DFT results

Q: What does rev-vdW-DF2 give for a sheet of Hf5SSe9 (Cm) (1 layer)?
A: The hole eff. mass (directional harmonic avg.) is 0.181 m₀.

Q: What does DFT-PBEsol give for LaScHfPt2 (#119)?
A: The formation energy is -0.94 eV atom⁻¹.